{"compound": "MgInPd2", "space_group": "Fm-3m", "method": "SCAN", "energy of formation [eV per atom]": -0.7}
{"compound": "SnAg2BaS3Se", "space_group": "P1", "method": "AM05", "hole mass (harmonic mean over directions) [m_e]": 0.441}
{"compound": "TaTi2Ge", "space_group": "Fm-3m", "method": "HSE12", "density of states within about 0.2 eV of the Fermi level [states/eV per atom]": 0.547, "mean Fermi velocity [10⁵ m/s]": 4.600}
{"compound": "SeOF2", "space_group": "Pca21", "method": "PET-OMAD-S+D3(BJ) (machine-learned potential)", "remark": "without LO-TO splitting", "top optical phonon [cm⁻¹]": 907}
{"compound": "GaLiCl4", "space_group": "I-4", "method": "HSEsol", "calculated smallest direct gap [eV]": 6.400}
{"compound": "RuFe2Nb9", "space_group": "C2/m", "method": "DFT (PBEsol)", "density of states within about 0.4 eV of the Fermi level [states/eV per atom]": 0.801, "shear modulus (Hill average) [GPa]": 78.22, "Young's modulus (Hill average) [GPa]": 208.8, "highest zone-centre vibration of the computed cell [cm⁻¹]": 272.0, "energy of mixing from Nb3Ru and Nb3Fe in the P4/mmm structure [meV/atom]": 1.304, "Poisson's ratio (Hill average)": 0.335}
{"compound": "InZnZrHf", "space_group": "I4/mmm", "method": "DFT (PBEsol)", "density of states within about 0.2 eV of the Fermi level [states/eV per atom]": 0.815}
{"compound": "MoZnO4", "space_group": "C2/c", "observed": "MoZnO4 (wolframite, P2/c): band gap = 3.22 eV", "method": "r²SCAN+D3(BJ)", "calculated smallest direct gap [eV]": 3.114}